Within r2SCAN+rVV10, the reaction Ta-N + H2S → Ta-SH + H-N of one molecule with one Ta-N bond in Ta3N5 in non-crystalline form (at one 2.09 Å bond picked as typical, with the attacked Ta bonded to 5 N, and the leaving N to 4 Ta at angles of 97°, 99° and 148° to the bond, with the molecule beside it, before it reacts) (remark: a learned potential made the glass; other bonds change too) is found to have a Ta(attacked)–N(leaving) distance of 2.14 Å, a distance of the molecule's sulfur atom from the attacked tantalum atom of 2.94 Å, a d(S_molecule–H_transferred) of 1.37 Å and a distance of the transferred hydrogen atom from the leaving nitrogen atom of 2.25 Å.